The band of the symmetric C-H stretch of CH3 bonded to O (the lower in wavenumber of 2 such; one mode per cell) at the reacting site after the step O-H* + O-Hf(OMe)3* → (O)2Hf(OMe)2* + MeOH (earlier: Hf(OMe)4 monomer binds at O-H and loses OMe as MeOH) on a-SiO2 terminated by OH at an areal density of 4.1 nm⁻² (cell area 1.5 nm²) was studied in rev-vdW-DF2 (remark: one small patch, and a learned potential made the glass; the product may have lower forms), where its ⟨d⟩ of the stretching bonds equals 1.110 Å.
The band of the symmetric Co-Mo stretch of Mo bonded to three Cl, five Co and O (mixed with the motion of the slab's own bonds; one mode per cell) at the reacting site after the step MoOCl4 → MoOCl3* + Cl* on pristine Co(0001) (cell area 0.8 nm²) was studied in r2SCAN+rVV10 (remark: the product may have lower forms), where its ⟨d⟩ of the stretching bonds equals 2.278 Å and its Cartesian spring constant between the bonded atoms along the internuclear axis equals 6.5 eV/Å².
Within r2SCAN+rVV10, the band of the C-H stretch of CH3 bonded to three Mo (one mode per cell) at the reacting site after the step OMe* → O* + CH3* (earlier: OMe is adsorbed alone) on pristine Mo(110) (cell area 1.1 nm²) (remark: the product may have lower forms) is found to have a ⟨d⟩ of the stretching bonds of 1.097 Å and a Cartesian spring constant between the bonded atoms along the internuclear axis of 29.6 eV/Å².
Within PBEsol, the band of the symmetric Si-Cl stretch of Cl bonded to Si (mixed with the Hf-O stretch of O bonded to Hf and Si; Si-Si stretch of Si bonded to three Cl and Si; the higher in wavenumber of 2 such; one mode per cell) at the reacting site after the step O-H* + Si2Cl6 → O-Si(SiCl3)Cl2* + HCl (SiCl3 = trichlorosilyl) on hydroxylated (-111) surface of monoclinic HfO2 with 2.3 terminal OH/nm² and 2.3 bridging OH/nm² (cell area 1.3 nm²) (remark: the product may have lower forms) is found to have a ⟨d⟩ of the stretching bonds of 2.059 Å.
Within r2SCAN+rVV10, the band of the antisymmetric C-H stretch of CH3 bonded to Si (2 modes per cell) at the reacting site after the step SiH3CH3(g) → SiH3* + CH3* (at two bonded surface atoms (bare Si and bare Si)) on otherwise H-terminated Si(110) (cell area 1.3 nm²) (remark: the product may have lower forms) is found to have a ⟨d⟩ of the stretching bonds of 1.092 Å and a Cartesian spring constant between the bonded atoms along the internuclear axis of 30.4 eV/Å².
Within rev-vdW-DF2, the band of the antisymmetric N-H stretch of hydrogen-bonded NH2 bonded to Hf and Si (one mode per cell) at the reacting site before the step N-HfCl3* + N2H4 → N-HfCl2(NHNH2)* + HCl (earlier: HfCl4 binds at N-H and loses Cl as HCl) on β-Si3N4(0001) surface terminated with 6.0 NH2 and 6.0 NH per nm² (cell area 1.5 nm²) is found to have a ⟨d⟩ of the stretching bonds of 1.029 Å.
The band of the symmetric Ru-O stretch of O bonded to Ir and Ru (one mode per cell) at the reacting site after the step RuO4 → RuO3* + O* on bare Ir(111) (1.0 nm² cell) was studied in rev-vdW-DF2 (remark: the product may have lower forms), where its ⟨d⟩ of the stretching bonds equals 1.822 Å.
Within rev-vdW-DF2, the band of the symmetric La-O stretch of OH bonded to Hf and two La (one mode per cell) at the reacting site after the step O-H* + O-HfCl3* → (O)2HfCl2* + HCl (earlier: HfCl4 binds at O-H and loses Cl as HCl) on hydroxylated (0001) surface of hexagonal La2O3 with 10.0 OH groups per square nanometer (cell area 1.2 nm²) (remark: one of several forms of this termination; the product may have lower forms) is found to have a ⟨d⟩ of the stretching bonds of 2.476 Å.